crystal, space group, case, theory, remark, result
amorphous Ga-Zn oxide (Ga:Zn = 1:1), -, "O atom (bonded to 1 Ga and 3 Zn; 3.62 Å from the defect) at an O vacancy (charge 0; the missing O was bonded to 2 Ga and 1 Zn; nearest metals Ga at 1.2 Å, Ga at 1.7 Å, Zn at 2.7 Å, Ga at 3.1 Å and Zn at 3.3 Å)", LAK on r2SCAN geometries, such values missed their lab check; a learned potential made the glass, quadrupole coupling C_Q of ¹⁷O 3.75 MHz
the aqueous cleavage of the Si-Ge bond of SiH3-GeH3 (a cluster model of SiGe) by HF2⁻ with NH4⁺, -, "3 further explicit waters, etchant at 1 mol/L, its parts already together, an alternative to the lowest path found, associative path", r2SCAN-D4/SMD//B3LYP-D4, this method missed its lab check; ωB97M-V's barriers for Ge and SiGe are far above those from measured etch rates, Gibbs energy barrier at 25 °C (largest rise from the reactants or any minimum reached first) 80.6 kJ/mol
Mg solute in the Σ19 (331)/[1-10] symmetrical tilt grain boundary of fcc Al, -, solute concentration at the boundary of 1 atom/0.87 nm², RPBE, the same calculation in r2SCAN missed its lab check, segregation energy from a substitutional site in bulk Al (negative if bound) (most stable site) -0.23 eV
InGaZnO4, P2/m, "Mg on Zn's site next to interstitial F, with its cations ordered, net spin 1 μB at charge 0 and 0 μB at charge -1", DFT-r2SCAN, the same atoms are lower as another defect; such energies were too low in their lab check, vertical emission energy if radiative (electron capture at charge 0) 1.21 eV; vertical photoionization energy (hole release from charge 0) 0.59 eV